First-principles data

compound  space group  system  method  remark  result
gaseous n-C3F7I⁻  -  doublet, anion of: heptafluoro-1-iodopropane  ωB97X-D3(BJ)  -  least positive Hirshfeld charge on one F atom -0.11 e; most positive Hirshfeld charge on one F atom -0.08 e; least positive Hirshfeld charge on one C atom -0.01 e; most positive Hirshfeld charge on one C atom 0.18 e; Hirshfeld charge on the I atom -0.59 e; lowest Hirshfeld spin population on one F atom 0.00
Si(110):H with one Si–H bond per top-layer atom  -  reaction Si-H* + SiH4 → Si-SiH3* + H2, 1.25 nm² supercell  HSE06-D3(BJ)//r2SCAN+rVV10  r2SCAN+rVV10 missed its lab check on barriers; a lower path may exist  activation barrier (from the adsorbed state) 2.55 eV; transition-state energy (relative to the separated reactants) 2.33 eV
amorphous In-Ga-O with In:Ga = 1:1  -  In atom (with a share of the trapped electrons; neighbours O at 2.12, 2.16, 2.20 and 2.24 Å; nearest metal In at 2.87 Å; 2.98 Å from the defect) at interstitial H (charge -1; as a hydroxyl; nearest metals In at 2.7 Å, In at 2.7 Å, Ga at 2.9 Å, In at 3.0 Å and In at 3.0 Å)  r2SCAN ΔSCF  not checked against measurements; a learned potential made the glass; metals trap two of the electrons, and in HSE06 such forms are almost never as stable as charge +1; without the cell's charged background, about 0.2 eV higher per unit of positive charge  core-level In 3d binding-energy shift (relative to its element's mean in the defect-free film) -0.52 eV
initially bare amorphous HfO2 surface at an adsorbed HBr coverage of 10.0 nm⁻²  -  1.20 nm² surface cell  r2SCAN+rVV10  a rebuilt layer, which a real surface needn't reach; from a provisional projection; one patch of a glass that a learned potential made  mean ICOHP of the intact back bonds to O before the modification (surface Hf bonded to 1 Br of the added atoms) -4.94 eV; mean ICOHP of the intact back bonds to O after the modification (surface Hf bonded to 1 Br of the added atoms) -4.62 eV
gas-phase reaction Hf(NHiPr)(NMe2)3 → Hf(NMe2)3 + NHiPr  -  -  a collision-limit estimate on r2SCAN-D4//PBE0-D3(BJ)  not checked against measurements  log10 of an upper bound on the high-pressure rate constant in s⁻¹ (200 °C) -23.5; log10 of an upper bound on the high-pressure rate constant in s⁻¹ (300 °C) -15.8; log10 of an upper bound on the high-pressure rate constant in s⁻¹ (400 °C) -10.4
cubic TaN  Fm-3m  fully relaxed (110)[1-10] shear deformation  r2SCAN meta-GGA  this method missed its lab check; in r2SCAN the structure is unstable, or nearly so, even before it's strained; earlier instabilities weren't tested  ideal shear strength (first peak of the true stress) 23.0 GPa; ratio of the ideal strength to the shear modulus 0.074
gas-phase reaction SiH3(nPr) → SiH4 + propene  -  -  transition-state theory on ωB97M-V//PBE0-D3(BJ)  not checked against measurements  log10 of the high-pressure rate constant in s⁻¹ (200 °C) -21.9; log10 of the high-pressure rate constant in s⁻¹ (300 °C) -15.8; log10 of the high-pressure rate constant in s⁻¹ (400 °C) -11.5
antipolar Pbca-Hf0.5Zr0.5O2 with 6.25% of the host cations replaced by silicon  -  lattice-matched to the polar phase's (111) plane under -2% biaxial strain, own minimum-energy orientation, cation disorder from a single Hf15Zr15Si2O64 SQS  HSE06 on r2SCAN+rVV10 geometries  not checked against measurements  calculated band gap (counting any defect levels) 5.30 eV
WO adsorbed on Si-terminated tetragonal WSi2(112)  -  -  RPBE//rev-vdW-DF2  the same calculation in rev-vdW-DF2 missed its lab check  formation energy (against W(s), H2O(g) and H2(g)) -0.45 eV
removal of one chlorine atom from an isolated WCl5(NCO) molecule to leave WCl4(NCO)  -  -  B2GP-PLYP-D3(BJ)//ωB97X-D3(BJ)  not checked against measurements  bond dissociation energy at 0 K 2.45 eV
clean GaN(10-10)  -  reaction Si (adatom) + Ga (top layer) → Si (top layer) + Ga (adatom) (an adatom's exchange into the top layer), 1.32 nm² cell  RPBE//r2SCAN+rVV10  not checked against measurements  reaction energy -1.75 eV
monoclinic ZrO2(-111), hydroxylated (4.5 bridging OH per nm²)  -  reaction O-H* + MoO2Cl2 → O-MoO2Cl* + HCl at a full inhibitor layer of butanal (bound by butanal + H* → C4H9O*; 3.0 per nm²), less one molecule per cell,, supercell area 1.33 nm², p_gas = 10 Pa  transition-state theory on rev-vdW-DF2//r2SCAN+rVV10  not checked against measurements; from a constrained structure, not a true saddle; other bonds change too; the products lie above the transition state; with estimated vibrations  log10 of the net rate per site in s⁻¹, ignoring competing reactions (250 °C) 4.1; log10 of the net rate per site in s⁻¹, ignoring competing reactions (400 °C) 4.1; log10 of the net rate per site in s⁻¹, ignoring competing reactions (550 °C) 3.9
cubic Ag  Fm-3m  Sb replacing Ag at the coherent twin interface with (111) twin plane, with respect to the same site in the bulk  RPBE on rescaled r2SCAN geometries (VASP)  not checked against measurements  site energy (0.0 Å from the fault's middle, in hexagonal stacking) -0.018 eV; site energy (2.4 Å from the fault's middle, in cubic stacking) -0.010 eV
gaseous MoO2Cl(NMe2)⁺  -  doublet, cation of: chloro(dimethylamido)dioxomolybdenum  ωB97X-D3(BJ)  -  Hirshfeld charge on the Mo atom 0.99 e; Hirshfeld charge on each O atom -0.25 e; Hirshfeld charge on the Cl atom -0.06 e; Hirshfeld charge on the dimethylamido ligand 0.56 e; Hirshfeld spin population on the Mo atom -0.01; Hirshfeld spin population on each O atom 0.02
amorphous InGaZnO_x (In/Ga/Zn molar ratio 1/2/1)  -  In atom (neighbours O at 2.06, 2.15, 2.15 and 2.35 Å; H at 1.86 Å; nearest metal Ga at 2.92 Å; 1.86 Å from the defect) at an O vacancy holding one H (charge 0; as H on metal; the missing O was bonded to 2 In and 1 Ga; nearest metals Zn at 1.7 Å, Ga at 1.9 Å, In at 2.4 Å, In at 2.5 Å and In at 3.8 Å)  LAK on r2SCAN geometries  not checked against measurements; a learned potential made the glass; it may ionize in a larger cell; the isotropic part lacks core polarization; this form is never the stable one in HSE06  isotropic ¹¹⁵In hyperfine coupling 1890 MHz; principal ¹¹⁵In hyperfine value (smallest in size) 1837 MHz; principal ¹¹⁵In hyperfine value (middle in size) 1838 MHz; principal ¹¹⁵In hyperfine value (largest in size) 1994 MHz
bare CoSi2(111), ending in a Si-Co-Si trilayer  -  surface Co atom (bonded to 7 Si, and to Si of the adsorbate; 0.5 Å below the adsorbate-free surface's top heavy atom) beside intact adsorbed SiF2, coverage 0.91 per nm²  r2SCAN ΔSCF on r2SCAN+rVV10 geometries  its lab check passed, but had no case like this; its calibration, in a metal, may not carry over  core-level Co 2p3/2 binding energy (from the Fermi level, calibrated to one measured line) 778.57 eV